First-principles data

According to r2SCAN meta-GGA, BiInO₂ (space group No. 194) has a ρ of 8.79 g/cm^3, an energy relative to competing phases of 66 meV per atom, an E_coh per atom of 3.93 eV/atom and a total DOS at the Fermi energy of 0.13 per eV per atom.
According to r2SCAN+rVV10, K2TlGdI6 (space group C2) has a d_33,max of 5.6 pC/N, a maximum longitudinal piezoelectric stress coefficient of 0.09 C/m2, a highest e31,f of a substrate-clamped film of 0.06 C/m2, a hydrostatic piezoelectric strain constant of 0.9 pC/N and a lowest eigenvalue of the piezoelectric strain tensor d_3jk (field along polar axis 3) of -3.0 pC/N.
At the r2SCAN+rVV10 level, ZnGaPS (space group No. 160) shows a formation energy from the elements of -0.7 eV/atom.
According to r2SCAN+U, Ba2CuTeO6 (space group I4/mmm) has a ρ of 6.85 g/cm^3 and an energy relative to competing phases of 7 meV per atom.
At the HSE06 hybrid DFT level, In2AlN3 (space group Cm) shows a computed E_g^dir of 1.62 eV.
According to r2SCAN meta-GGA, thortveitite-type In2Ge2O7 (space group C2/m) has a ρ of 5.66 g/cm^3, an energy relative to competing phases of -5 meV per atom and an E_coh per atom of 4.79 eV/atom.
At the r2SCAN+rVV10 level, NiIr₃ (space group No. 139) shows a net magnetization of 0.3 μB per atom.
According to r2SCAN meta-GGA, Nb₅GaB₂ (100) (space group No. 140) has a work function of 3.4 eV.